Computed values

- In-for-Ni substitution in amorphous Ni₅₀Zr₅₀, arithmetic mean over sites: r2SCAN (remark: not checked against measurements; a learned potential made the glass; only 1 site gave a value; sites were chosen for an easy hop of the host's atom) binding energy to a neighboring Ni vacancy (positive = attractive) 0.22 eV, vacancy exchange barrier with a neighboring Ni vacancy 0.33 eV
- hydroxylated m-HfO₂(1̄11) with 2.3 terminal OH, 2.3 bridging OH and 2.3 H₂O per nm², C atom (bonded to O and 2 C; one of 2 alike) of intact adsorbed acetylacetone (enol), surface coverage 0.76 nm⁻²: PBEsol ΔSCF on r2SCAN+rVV10 geometries (remark: not checked against measurements; at best metastable, as a reacted form is lower; less sure, as electrons probably drifted into a level that the hole pulls down) core-electron binding-energy shift of C 1s relative to C bonded to O and 2 C in Hacac vapour, C–O 1.25 Å, C–C 1.43 to 1.50 Å -0.18 eV
- a regular Si-O bond near the interface of HfO2/nitrided SiO2 on Si(001), 1.4 Å into the amorphous SiO2 from interface 2, the first interface of SiO2 with HfO2, total charge 0, reaction: among the atoms of Si-O + a free H atom, a step that breaks Hf-O and Hf-O and forms Hf-O, Hf-O, Hf-O and O-H: HISS (remark: one path at one site in one model; a more direct path may be much lower; the path may cross electronic states; may include a change elsewhere in the stack; not checked against measurements) forward activation energy 1.17 eV
- bare α-Al2O3(0001), Co atom (bonded to 5 C and Co, and to Al of the surface) of intact adsorbed dicobalt hexacarbonyl tert-butylacetylene, coverage 0.73 per nm²: HSE06 ΔSCF on r2SCAN+rVV10 geometries (remark: not checked against measurements; a bond of the surface opens; less sure, as electrons probably drifted into a level that the hole pulls down; less sure for a transition metal in a compound) core-level Co 2p3/2 binding-energy shift (relative to Co bonded to 5 C and Co in gaseous CCTBA) 0.45 eV
- N vacancy near the Si₃N₄/polar-Al₀.₂₅Ga₀.₇₅N interfaces, interface 1, a-Si₃N₄ on the metal face of Al₀.₂₅Ga₀.₇₅N(0001), 1.5 Å into the Si₃N₄, Ga/Si coordination 1/2: r2SCAN (remark: one site in one model; shallow levels aren't counted; the defect moves or rebonds away from this site) equilibrium trap charge state with the Fermi level at Ev of Al₀.₂₅Ga₀.₇₅N 1 e, equilibrium charge state with EF at the conduction band edge of Al₀.₂₅Ga₀.₇₅N -1 e
- TiO₂(101) (anatase, clean surface), surface Ti atom (bonded to 5 O, and to Cl of the adsorbate; 0.8 Å below the adsorbate-free surface's top heavy atom; one of 3 alike) beside intact adsorbed HfCl4, surface coverage 0.86 nm⁻²: PBEsol ΔSCF on r2SCAN+rVV10 geometries (remark: its lab check passed, but had no case like this; its calibration, in a metal, may not carry over; less sure, as electrons probably drifted into a level that the hole pulls down; less sure for a transition metal in a compound) binding energy Eb of the titanium 2p3/2 level with respect to the vacuum level of the surface without adsorbates (calibrated to one measured line) 462.95 eV
- Mo(111) with one top-layer Mo atom replaced by Mg: rev-vdW-DF2 (remark: this method missed its lab check on pure metals) substitutional formation energy E_form (Mg supplied by solid magnesium, Mo removed to solid molybdenum) -1.03 eV, segregation energy ΔE_seg referenced to a like site 5.2 Å beneath the surface (negative values favour this site) -2.31 eV
- bare Si(111), with adatoms and rest atoms (2×2), C atom (in C2H4O2; bonded to 3 H and C) of reacted acetic acid (inserted into a surface Si-Si bond), coverage 0.65 per nm²: HSE06 ΔSCF on r2SCAN+rVV10 geometries (remark: not checked against measurements; the real surface's full reconstruction is left out; other products may be lower) C 1s core-level shift with respect to C bound to 3 H and another C in gaseous AcOH -2.67 eV
- vitreous LaAlO₃, reaction La-O + H2 → La-H + H-O of one molecule with one La-O bond, at one 2.4 Å bond chosen for a low-lying TS, where the attacked La has 7 O neighbors and the leaving O has 1 Al and 2 La, at 102° and 125° to the bond: r2SCAN+rVV10 (remark: this method missed its lab check on reaction energies; a learned potential made the glass; other bonds change too; the search is unsure in glasses with a metal) net reaction energy E_rxn (reference: molecule in vacuum and empty glass matrix, negative values favorable) 0.02 eV
- reaction Ni(CH2CHCH2)(Cp)* → Ni(CH2CCH2)(Cp)* + H* on Si-terminated NiSi2(111) precovered with 2.6 N(CH3)2 per nm², surface cell area 1.15 nm²: harmonic transition-state theory on rev-vdW-DF2 (remark: this method missed its lab check on clean surfaces' barriers; may be too fast, as any rise to the separated fragments isn't counted) log10 of the forward rate constant in s⁻¹ at 200 °C -1.8, log10 of the forward rate constant in s⁻¹ at 300 °C 1.0, log10 of the forward rate constant in s⁻¹ at 400 °C 2.9, log10 of the reactive sticking coefficient at 300 °C, neglecting site blocking by the layer -6.9
- gaseous SnMe3(O2CH), name: (formato)trimethyltin: G0W0@ωB97X-D3(BJ)//ωB97X-D3(BJ) (remark: not checked against measurements) ionisation energy of occupied level 14, counted from the highest, degenerate levels grouped 22.7 eV, ionisation energy of occupied level 15, counted from the highest, degenerate levels grouped 30.3 eV, ionisation energy of occupied level 16, counted from the highest, degenerate levels grouped 33.0 eV
- amorphous multicomponent oxide with In, Ga and Zn cations in a mole ratio of 2:1:2, O atom (bonded to 1 Ga and 2 Zn; 3.50 Å from the defect) at an O vacancy (charge +2; the missing O was bonded to 2 In and 1 Zn; nearest metals In at 2.2 Å, In at 2.3 Å, Zn at 2.5 Å, Zn at 2.9 Å and Ga at 3.5 Å): HSE06 on r2SCAN geometries (remark: such values missed their lab check; a learned potential made the glass) C_Q(¹⁷O) 4.34 MHz
- RuAl (Pm-3m), interstitial Br, most stable site, Br next to 2 Al and 4 Ru, host Al displaced off the lattice sites, Br taken from HBr with release of H2: RPBE on rescaled r2SCAN geometries (remark: not checked against measurements; the small cell strains the interstitial, raising its energy) energy of solution ΔE_sol (ZPE not included) 7.45 eV, ZPE-corrected solution energy (ZPE from r2SCAN) 7.47 eV
- a free-standing (0001) film of 7 cation layers cut from α (corundum, R-3c) Al2O3, indexed on a 4.8 × 4.8 × 13.0 Å cell, 2×2 cell, bare, doped with 1 In for Al per 78 Å² cell, dopants in the middle layers: r2SCAN+rVV10 (remark: not checked against measurements; the k-mesh can miss a band edge) IE (higher-E_vac face) 6.65 eV, ionization energy of the surface with the lower vacuum level 6.43 eV, depth of the conduction band minimum below the higher of the two surface vacuum levels 1.45 eV, electron affinity (EA) on the lower-vacuum-level side 1.23 eV, calculated band gap (counting any surface states) 5.20 eV
- germanium (100)-(2×1) whose dimers each carry one OH and one hydrogen, with all OH on one side of the row, recoil ejection of GeH from the surface, GeH recoiling as a unit along the outward normal, bound to the surface by 3 Ge–Ge bonds, its Ge initially 2.12 Å below the uppermost atom, 1.28 nm² supercell at 0 K: r2SCAN mean length of its Ge–Ge bonds with the surface prior to the kick 2.46 Å, d_Ge–H (intragroup, before kick) 1.54 Å, total Bader charge of the group before recoil 0.02 e
- zinc-blende GaAs (F-43m), Mg on Ga's site next to interstitial H, net spin 1 μB at charge -1 and 0 μB at charge -2, in a metastable form at charge -1: HSE06 (remark: one charge is never the lowest (negative U); the pair isn't bound at some charges; depends on the cell's size) (−1/−2) CTL above the VBM 0.31 eV, (−1/−2) CTL below the CBM 1.04 eV